First-principles data

| Formula | Space group | System | Theory | Remark | Result |
|---|---|---|---|---|---|
| O₃₂TaTi₁₅ | P4̄m2 | - | r2SCAN+U | - | distance between the nearest titanium and oxygen atoms 1.92 Å; distance between the nearest tantalum and oxygen atoms 1.95 Å |
| Aurivillius-phase Bi₂CaO₉Ta₂ | Cmc2₁ | - | r2SCAN | - | max. longitudinal piezo coefficient e 4.86 C m⁻²; maximum longitudinal piezoelectric coefficient d_33* 25.6 pC/N; maximum shear piezoelectric response d_shear 48.0 pC/N; hydrostatic d coefficient magnitude 30.3 pC/N; longitudinal piezoelectric g constant maximised over direction 40.7 mV m/N; largest squared thickness coupling factor 19.4 % |
| ZrSnO4 | I41/a | electrons | HSE06 with spin–orbit coupling | - | largest ratio of power factor to scattering time at room temperature with a thermopower of at least 100 μV/K in magnitude 2.9 ×10¹⁰ W/(m K² s); largest ratio of power factor to scattering time at 600 K with a thermopower of at least 100 μV/K in magnitude 7.8 ×10¹⁰ W/(m K² s); largest ratio of power factor to scattering time at 900 K with a thermopower of at least 100 μV/K in magnitude 20 ×10¹⁰ W/(m K² s) |
| Al₂SiTe | I4̄2d | p-type transport | r2SCAN with spin–orbit coupling | The undoped crystal's own electrons and holes change the coefficient by 10 μV/K or more up to 10¹⁸ per cm³ at 900 K, and the second set's often at heavier doping and lower temperature too. Those values hang on the gap, and on giving electrons and holes the same relaxation time. r2SCAN usually makes a gap too narrow. HSE06 gives these bands a gap of 1.45 eV | (S²σ/τ)_max at room temperature 12 ×10¹⁰ W/(m K² s); (S²σ/τ)_max at T = 600 K 39 ×10¹⁰ W/(m K² s); (S²σ/τ)_max at T = 900 K 69 ×10¹⁰ W/(m K² s) |